LAK on r²SCAN geometries gives SiGe (F-43m) with O on 6.25% of the Ge sites (1.5×10²¹ cm⁻³) (ordered alloy, periodic array of neutral dopants, at the undoped r2SCAN lattice, site symmetry mm2, no spin-orbit coupling) (remark: not checked against measurements; the host is distorted throughout the cell) a CBM shift upon doping, with host-core alignment of -0.064 eV, a Bloch spectral weight of the CB edge of 81 % and an O character of the CBM of 3.3 %.

r2SCAN meta-GGA predicts that 3C-SiC (F-43m) with Cd on 6.25% of the Si sites (3.0×10²¹ cm⁻³) (periodic array of neutral dopants, at the undoped r2SCAN lattice, no spin-orbit coupling) (remark: not checked against measurements; its carriers are neither clearly free nor bound) has a CBM shift upon doping, with host-core alignment of 0.364 eV, a Bloch spectral weight of the CB edge of 85 %, a Cd character of the CBM of 7.6 % and a CBM spin splitting (minority − majority) of 0.053 eV.